DFT results

DFT (PBEsol) predicts that CuAu5In2 (space group Pmm2) (+2% biaxial strain in the (010) plane, other dimensions held) has a total energy per atom referenced to zero strain of 11.25 meV per atom and an average in-plane normal stress (+ tensile, − compressive) of 5.035 GPa.

rMS-RPBEl gives Sr4Al5Sn (space group No. 38) a N(E) within ~0.2 eV of EF of 0.421 states/eV per atom.